Crystal	Symmetry	System	Functional	Remark	Result
Hf4C2AsSe	P-6m2	-0.75% biaxial strain in the (0001) plane	DFT (r2SCAN)	-	cell length a 3.401 Å; c-axis length 12.45 Å; crystallographic density D_x 11.87 g/cm3; average nearest-neighbor distance ⟨d_NN⟩ 2.410 Å; shortest Se–X distance (X in the first shell) 2.756 Å; longest Se bond length in the first coordination shell 2.756 Å
C4H5N3O2	P1	at 1 GPa	HSE06+D3	-	computed smallest direct gap 3.228 eV
Nb3Se	Pm-3n	-	WC	-	DOS near E_F (about ±0.2 eV) 0.562 states/eV per atom
HfAg4Zn	F-43m	-	SCAN	-	DOS near E_F (about ±0.2 eV) 0.271 states/eV per atom
Hf2Zr2SSe7	P3m1	+3% biaxial strain in the (0001) plane	r²SCAN+rVV10	-	cell length a 3.867 Å; c-axis length 24.26 Å; crystallographic density D_x 5.944 g/cm3; average nearest-neighbor distance ⟨d_NN⟩ 2.683 Å; shortest Hf–X distance (X in the first shell) 2.580 Å; longest Hf bond length in the first coordination shell 2.705 Å
C4H8N2O2Se	P-1	-0.5% biaxial strain in the (010) plane	r²SCAN+D3(BJ)	-	elastic strain energy -0.001 meV/atom; average of the two in-plane principal stresses (tension taken as positive) -0.120 GPa
C18H16N4O2	P-1	-	rVV10	doubtful	harmonic average of the effective mass of holes over crystal directions 4.213 m0
MgSc2Zr	P4/mmm	-	r²SCAN+rVV10	doubtful: it includes the strain energy of another functional's geometry	E_form -0.05 eV per atom